{"formula": "In2O (indium suboxide)", "sg": "No. 224", "xc": "revPBE+D3(BJ)", "volume [Å³/atom]": 22.0}
{"formula": "Ca6AuSiN2", "sg": "No. 225", "xc": "SCAN", "volume [Å³/atom]": 22.0}